At the r²SCAN level, the (11-20) rhombohedral MnSrF6 surface in R-3m, #166 (film 7.1 angstroms in thickness) shows a VBM depth below vacuum of 9.18 eV.

According to PBEsol, the (11-20) rhombohedral Ga4HgAs4S surface in R3m, #160 (film 8.0 angstroms in thickness) has a VBM depth below vacuum of 5.20 eV.

According to r²SCAN, the (0 0 1) tetragonal Ir4In2EuGe4 surface in I-42m, #121 (film 8.7 angstroms in thickness) has a density of states N(E) averaged over approximately E_F ± 0.2 eV of 0.640 states/eV per atom, a spin polarisation near the Fermi level of 27.74 % and a largest atomic spin magnetic moment of 6.830 μ_B.

According to vdW-DF3-opt2, L12 AlCu3 in Pm-3m, #221 has a density of states N(E) averaged over approximately E_F ± 0.4 eV of 0.298 states/eV per atom.

At the HSE12s level, the (110) surface of Co2GaGe in Fm-3m (6.1 Å film) shows a density of states N(E) averaged over approximately E_F ± 0.2 eV of 0.267 states/eV per atom, a spin polarisation near the Fermi level of 0.72 % and a largest atomic spin magnetic moment of 1.912 μ_B.

According to r²SCAN, Sn on the Cu site in orthorhombic copper metagermanate (1 out of 6) (remark: not the ground state; doubtful: it includes the strain energy of another functional's geometry) has a substitution energy of 0.13 eV.

According to PET-OMat-S (machine-learned potential), orthorhombic MgAu2Pd3 in Cmmm, #65 has a modulus of rigidity (Hill average) of 30.60 GPa, an E_VRH of 85.03 GPa, a highest zone-center phonon frequency of the computed cell of 268.4 cm⁻¹, a Hill-averaged Poisson ratio of 0.389, a speed of sound (longitudinal, polycrystalline) of 3.680 km/s and a transverse wave speed c_T in a polycrystalline solid of 1.567 km/s.

According to HSE06, monoclinic Mn3TeO8 in P2, #3 has a density of states N(E) averaged over approximately E_F ± 0.4 eV of 0.051 states/eV per atom, a spin polarisation near the Fermi level of 100 % and a largest atomic spin magnetic moment of 3.538 μ_B.

According to r²SCAN, tetragonal SnSc2S4 in P4/mmm, #123 has an enthalpy of formation of -1.43 eV/atom.

According to PET-OMat-S (machine-learned potential), a neutral Al vacancy defect (next to 6 Al, 4 Ir and 4 Pt) in tetragonal Al4NiPtIr2 in P4mm, #99 (relative to the pure elements, supercell of 32 atoms) has an E_form of 1.90 eV.

According to vdW-DF2, the (1 1 0) tetragonal InRh2Y3 surface in P4/mmm, #123 (film 7.2 angstroms in thickness) has a WF of 3.76 eV.

According to r²SCAN, Sn on the In site (site 1 of 3) in tetragonal In8PdY2 in P4/mmm, #123 (1 out of 24) has a density of states N(E) averaged over approximately E_F ± 0.4 eV of 0.344 states/eV per atom.

At the HSE06 level, the (110) surface of Ti3NbFe2 in P4/mmm (4.1 Å film) shows a WF of 4.04 eV.

At the r²SCAN level, As on the P site in trigonal Al3InN3P in P3m1, #156 (1 out of 4) shows a density of states N(E) averaged over approximately E_F ± 0.4 eV of 0.067 states/eV per atom.

According to r²SCAN, NbAuAl in P63/mmc has an enthalpy of formation of -0.33 eV/atom.

At the MACE-MPA-0 (machine-learned potential) level, Li on the Zn site in tetragonal ZnSc4 in I4/mmm, #139 (1 out of 5) shows a substitution energy of 1.02 eV.

According to PBEsol, hexagonal Zn3Ni2PtZr3 in P-62m, #189 has a density of states N(E) averaged over approximately E_F ± 0.2 eV of 0.714 states/eV per atom.

At the r²SCAN level, the (1 1 0) tetragonal Zn2Au3Ti surface in P4/mmm, #123 (film 6.5 angstroms in thickness) shows a WF of 4.51 eV.

At the PBEsol level, a neutral F vacancy in CsVF3 in Pm-3m (40-atom cell) shows a calculated energy gap between occupied and unoccupied states of 0.276 eV.

According to PBEsol, As on the Ge site (site 1 of 4) in tetragonal Sn2Si5Ge7 in I-4m2, #119 (1 out of 14) has a calculated energy gap between occupied and unoccupied states of 0.000 eV.

According to SevenNet-0 (machine-learned potential), tetragonal Ag4YLa5 in P4/mmm, #123 has a C44 of 5.91 GPa, a Hill-averaged Poisson ratio of 0.426, a speed of sound (longitudinal, polycrystalline) of 2.808 km/s, a transverse wave speed c_T in a polycrystalline solid of 1.010 km/s and an elastic Debye temperature θ_D of 110.3 K.

At the r²SCAN level, the (100) surface of Hf2N2Se in Immm (12.4 Å film) shows a VBM depth below vacuum of 4.15 eV.

According to MS-PBEl, a neutral Mg vacancy defect (6-fold site) in tetragonal PdMg2 in I4_1/amd, #141 (48 atoms per supercell) has a density of states N(E) averaged over approximately E_F ± 0.4 eV of 0.387 states/eV per atom.

According to HSE06, the (0 0 1) orthorhombic Al8Ir2W surface in Immm, #71 (film 11.0 angstroms in thickness) has a density of states N(E) averaged over approximately E_F ± 0.2 eV of 0.257 states/eV per atom.

According to r2SCAN+D3(BJ), the (11-20) trigonal RhLiRb2H6 surface in P-3m1, #164 (film 5.9 angstroms in thickness) has a CBM depth below vacuum of 0.98 eV.

At the PBEsol level, the (100) surface of In2PAs in Pmn21 (10.6 Å film) shows a VBM depth below vacuum of 5.01 eV.

At the WC level, Cl on the O site (site 1 of 2) in tetragonal ScGe2TaO8 in I-4m2, #119 (1 out of 32) (remark: doubtful: it includes the strain energy of another functional's geometry) shows a substitution energy of 3.72 eV.

At the HSE06 level, rhombohedral CrRbSe2 in R3m, #160 shows a C44 of 25.43 GPa, a largest atomic spin magnetic moment of 3.224 μ_B, a Hill-averaged Poisson ratio of 0.242, a speed of sound (longitudinal, polycrystalline) of 4.164 km/s, a transverse wave speed c_T in a polycrystalline solid of 2.429 km/s and an elastic Debye temperature θ_D of 274.8 K.

According to DD-RSH-CAM, Zn on the Ta site in double perovskite strontium aluminum tantalate in Fm-3m, #225 (1 out of 4) has a calculated largest energy gap near the Fermi level of 5.212 eV, a calculated energy gap between occupied and unoccupied states of 0.946 eV and a largest atomic spin magnetic moment of 0.474 μ_B.

According to HSE06, Bi on the Sn site in tetragonal Sn2AlLa9 in P4/mmm, #123 (1 out of 4) has a density of states N(E) averaged over approximately E_F ± 0.4 eV of 1.004 states/eV per atom.

According to PBEsol+D3, the (1 0 0) tetragonal Cu2MgGeSe4 surface in I-42m, #121 (film 8.6 angstroms in thickness) has a CBM depth below vacuum of 4.32 eV.

According to PBEsol, orthorhombic PtFeLaB2 in F222, #22 (remark: doubtful: it relaxed to a cell whose proportions differ from the given one's by over 8%) has an average volume per atom of 14.2 Å3/atom.